DFT (LDA) run on GaSb4P2As3 (space group #119) finished: volume = 26.8 Å³ per atom
r2SCAN+rVV10 run on IrCu2Al (space group #139) finished: volume = 12.7 Å³ per atom